Simulation summary

ordered Zr0.75Ti0.25As [P3m1, trigonal]
functional: vdW-DF3-opt1
DOS near EF (about ±0.2 eV): 0.353 states/eV per atom

InScY2N4 [Pmmm, orthorhombic]
functional: r²SCAN+rVV10
electron effective mass m*: 0.26 m₀